Q: What does PBE+D3(BJ) give for MoWS₃Se (space group P3m1)?
A: The lattice constant a is 3.182 Å and the lattice parameter c is 24.52 Å.

Task: estimate the DFT (PBEsol) result for CuGa₂SiN₄ (space group P-6m2).
Answer: lattice constant a 3.190 Å, lattice parameter c 9.340 Å, density ρ 5.791 g/cc, average nearest-neighbor distance ⟨dNN⟩ 1.890 Å and smallest interatomic separation 1.842 Å

Task: estimate the r2SCAN meta-GGA result for lithium gold telluride (LiAuTe) (space group Fddd).
Answer: lattice constant a 10.16 Å and b 10.68 Å

Task: estimate the DFT (PBE) result for ordered In₁.₅Al₀.₅O₃ (space group R3).
Answer: lattice constant a 5.392 Å and lattice parameter c 14.26 Å